Computed values

| Crystal | Symmetry | Method | Result |
|---|---|---|---|
| CaNbO3(OH) | Pca21 | r²SCAN | hydrostatic piezoelectric coefficient 6.4 pC/N; least principal strain coefficient in a field along the polar axis -5.8 pC/N; largest piezoelectric shear coefficient 19.1 pC/N; largest coupling of a shear thickness vibration 7.7 % |
| BaI₂ (barium iodide) | Fm3̄m | r2SCAN+rVV10 | magnetic moment 0.00 μB per atom |